DFT results

Hf5Pd3 (P6_3/mcm, #193) by r2SCAN => volume 19.3 Å³ per atom
(0001)-oriented Cs2Ba2Zn3P4 surface (P-3m1, #164) by r2SCAN (remark: may be polar) => surface energy 0.72 J/m²
Sr4Al6O12S (I-43m) by r²SCAN+rVV10 => formation energy -3.27 eV per atom
Ru2AlSi2 (I4/mmm, #139) by r2SCAN => volume 13.1 Å³ per atom
(001)-oriented V24Si24SbAs22Te surface (P4mm, #99), slab: large by RPBE => adsorption energy of H by RPBE -0.03 eV, adsorption energy of OH by RPBE 0.29 eV, adsorption energy of H less that of OH by RPBE -0.32 eV
InHf2GeTe2 (P6_3/mmc, #194) by r²SCAN+rVV10 => density 7.90 g/cm³, energy above competing phases 81 meV/atom, cohesive energy 4.84 eV/atom, states at Fermi level 0.36 per eV per atom
Ba2Cu2Te (R-3m) by PBEsol => shear modulus 18 GPa, Young's modulus 46 GPa
Er3Ru2GaGe2 (Cmcm, #63) by r2SCAN (remark: 4f moments left out) => net magnetic moment 0.00 μB per atom
Ni4Zn3Pb (P4/nmm, #129) by r2SCAN => volume 14.1 Å³ per atom
Ni2InSn2Sb (R-3m, #166) by PBEsol => formation energy -0.19 eV per atom
AgAl12O18 (P2/m, #10) by r2SCAN => density 3.53 g/cm³, cohesive energy 6.22 eV/atom, states at Fermi level 0.02 per eV per atom
Ba2Ru3Ga8 (Cmmm) by r2SCAN => density 6.70 g/cm³, cohesive energy 3.92 eV/atom, states at Fermi level 0.466 per eV per atom
(321)-oriented CsAu4Sb12 surface (Im-3, #204) by r2SCAN => surface energy 0.35 J/m²
RbSc2Zr6Ta2O2N9 (P-3m1) by r2SCAN => formation energy -2.01 eV per atom
CaZr2O5 (Cmcm, #63) by r2SCAN => formation energy -3.63 eV per atom
(100)-oriented Cs3RbPtTe surface (Pmn2_1, #31), slab: large by the study of adsorption in HSE06+D4 (starting from r²SCAN+rVV10's structures) => adsorption energy of H by HSE06+D4 -0.33 eV